First-principles data

We ran r2SCAN+rVV10 on Cr3Se4 in P-3m1 and found that its wavelength of the dip in R(λ) is 520 nm and its reflectance at the local minimum of the reflection spectrum is 28 %.
We ran DFT-r2SCAN on RhCoTa in P63/mmc and found that its wavelength of the dip in R(λ) is 440 nm and its reflectance at the local minimum of the reflection spectrum is 54 %.
When RhYSi in P4/nmm is calculated with DFT-r2SCAN, the wavelength of the dip in R(λ) is 480 nm and the reflectance at the local minimum of the reflection spectrum is 42 %.
We ran DFT-r2SCAN on PtIrMo in Imm2 and found that its wavelength of the dip in R(λ) is 740 nm and its reflectance at the local minimum of the reflection spectrum is 64 %.
When Ti2MnCoPt2Ga2 in P-4m2 is calculated with DFT-r2SCAN, the wavelength of the dip in R(λ) is 620 nm and the reflectance at the local minimum of the reflection spectrum is 47 %.
We ran DFT-r2SCAN on In2Mg6N in P4/mmm and found that its wavelength of the dip in R(λ) is 440 nm and its reflectance at the local minimum of the reflection spectrum is 61 %.
We ran DFT-r2SCAN on ZnNi5Sc4 in P4/mmm and found that its wavelength of the dip in R(λ) is 480 nm and its reflectance at the local minimum of the reflection spectrum is 38 %.
When LaPdPtSb2 in P4/nmm is calculated with DFT-r2SCAN, the wavelength of the dip in R(λ) is 690 nm and the reflectance at the local minimum of the reflection spectrum is 46 %.
When GaZnSr2 in P4/mmm is calculated with DFT-r2SCAN, the wavelength of the dip in R(λ) is 680 nm and the reflectance at the local minimum of the reflection spectrum is 59 %.
We ran DFT-r2SCAN on NiNdSb2 in P4/nmm and found that its wavelength of the dip in R(λ) is 560 nm and its reflectance at the local minimum of the reflection spectrum is 41 %.
When Y4CoIn3 in P4/mmm is calculated with DFT-r2SCAN, the wavelength of the dip in R(λ) is 580 nm and the reflectance at the local minimum of the reflection spectrum is 49 %.
When Sn2PdMgBa in I-4m2 is calculated with DFT-r2SCAN, the wavelength of the dip in R(λ) is 410 nm and the reflectance at the local minimum of the reflection spectrum is 35 %.
When InIr4Sc3 in R-3m is calculated with DFT-r2SCAN, the wavelength of the dip in R(λ) is 400 nm and the reflectance at the local minimum of the reflection spectrum is 34 %.
When Y2Ni2Zn in Immm is calculated with DFT-r2SCAN, the wavelength of the dip in R(λ) is 600 nm and the reflectance at the local minimum of the reflection spectrum is 51 %.
We ran DFT-r2SCAN on Y4Ru7Ge6 in Im-3m and found that its wavelength of the dip in R(λ) is 480 nm and its reflectance at the local minimum of the reflection spectrum is 46 %.
We ran DFT-r2SCAN on Sn2Zn2La in Cmcm and found that its wavelength of the dip in R(λ) is 410 nm and its reflectance at the local minimum of the reflection spectrum is 57 %.